DFT results

Compound & Space group & Theory & net spin moment [μ_B/atom] \\
\hline
NaCuZrS3 & Cmcm & r²SCAN & 0.00 \\
Magnéli phase V₇O₁₃ & - & r²SCAN+U & 0.45 \\
Sr2TeCl2 & P-3m1 & r²SCAN+rVV10 & 0.00 \\
SnV6O12 & P-1 & r²SCAN+U & 0.00 \\
orthorhombic CrCoB₃ & Cmcm & r²SCAN & 0.00 \\
trigonal NaMn₃S₆ & P3̄m1 & r²SCAN & 1.00 \\
MgNiAl3 & P4/mmm & r²SCAN & 0.00 \\
tetragonal CoIn₃ & P4₂/mnm & r²SCAN & 0.00 \\
tetragonal Hf₅Bi₄ & I4/m & r²SCAN & 0.22 \\
monoclinic Y₅ZrN₆ & C2/m & r²SCAN & 0.00 \\
CuScAs2O7 & C2 & r²SCAN & 0.00 \\
cubic Ba₂YIrO₆ & Fm3̄m & r²SCAN & 0.20 \\